DFT results

Crystal	System	Method	Remark	Result
amorphous HfO2 with 6.7 OH per nm²	reaction O-H* + ZrCl4 → O-ZrCl3* + HCl at a full inhibitor layer of butanethiol (bound by BuSH + OH* → C4H9S* + H2O; 3.3 per nm²), 1.19 nm² cell, gas at 10 Pa	transition-state theory on HSE06-D3(BJ)//r2SCAN+rVV10	not checked against measurements; from a constrained structure, not a true saddle; one patch of a glass that a learned potential made; with estimated vibrations	activation energy for reaction out of the adsorbed state from the Arrhenius equation at 250 °C 0.82 eV; common logarithm of the forward reaction rate coefficient (per second, from the adsorbed state) at 250 °C 5.1; log10 of the reaction probability at 250 °C 0.0
clean Cu(111)	reaction Ru(PhEt)(Et-chd) → Ru(PhEt)* + Et-chd* (Ru(PhEt)(Et-chd) = (1-ethyl-1,4-cyclohexadiene)(ethylbenzene)ruthenium) at a full inhibitor layer of aniline (bound by aniline → C6H6N* + ½ H2; 5.4 per nm²), less one molecule per cell,, 1.48 nm² cell	r2SCAN+rVV10	not checked against measurements; a surface atom is drawn up, over an unknown barrier; from a constrained structure, not a true saddle; the inhibitors move aside, over an unknown barrier	ETS relative to the separated reactants 2.74 eV; barrier height measured from the adsorbed state 3.45 eV; transition-state energy difference between the inhibited and uninhibited surfaces (inhibited − uninhibited, each at its best site) 3.01 eV
ruthenium (0001) with 100% of its fcc hollows filled by adsorbed H	tricarbonyl(trimethylenemethane)ruthenium adsorbed, 1.01 nm² cell	transition-state theory on r2SCAN+rVV10	not checked against measurements; another reaction may be faster	Arrhenius Ea for molecular desorption at 250 °C 0.43 eV; log10 of the pre-exponential factor for molecular desorption in s⁻¹ at 250 °C 16.8; log10 of the molecular desorption rate constant in s⁻¹ at 150 °C 11.7; log10 of the molecular desorption rate constant in s⁻¹ at 250 °C 12.7
methylated amorphous SiO2 (a model of SiOCH), with 2.8 Si-CH3 and 1.4 OH per nm²	reaction O-H* + Ru(acac)3 → O-Ru(acac)2* + Hacac (Ru(acac)3 = tris(acetylacetonato)ruthenium) at a full inhibitor layer of acetic acid (bound by AcOH + OH* → C2H3O2* + H2O; 0.7 per nm²), 1.45 nm² cell, gas at 10 Pa	transition-state theory on rev-vdW-DF2//r2SCAN+rVV10	not checked against measurements; one patch of a glass that a learned potential made; the slab may have a lower form; with estimated vibrations	lg(k_des/s⁻¹) for gaseous product desorption, T = 250 °C 8.4